DFT results

Q: What does r2SCAN meta-GGA give for the (01-11) facet of Cu2Al3 in P-3m1, #164?
A: The surface energy γ is 1.2 J/m².